Computed values

With r2SCAN, we obtain for AgNb₂ (space group I4/mmm, #139) a theoretical density of 9.181 g/cc, a mean distance to the closest neighbouring atom of 2.776 Å, a lattice constant a of 2.776 Å, a lattice parameter c of 13.79 Å and a mean distance d_avg of the 12 nearest atoms from the Nb site of 2.941 Å.
With PBEsol, we obtain for BiNa₃Se₄ (space group Cmmm, #65) a theoretical density of 4.925 g/cc, a mean distance to the closest neighbouring atom of 2.914 Å, a lattice constant a of 9.518 Å, a b-axis lattice constant of 11.84 Å, a lattice parameter c of 3.554 Å and a first-shell ⟨d⟩ at the Na site of 3.008 Å.